DFT results

[DFT-PBEsol] Rb2SrCaAsP (Pm), +3% uniaxial strain along [100], other dimensions held: m_e* = 0.23 m₀
[DFT-PBEsol] Fe2Co3Ga (Cmmm): net spin moment = 1.6 Bohr magnetons per atom
[r²SCANh] PbBi2HfO6 (R3): calculated E_gap = 3.2 eV
[SevenNet-l3i5 (machine-learned potential)] YMo4Cu3O12 (Im-3): frequency of the lowest Γ-point optical mode (negative values denote imaginary frequencies) = -157.1 cm⁻¹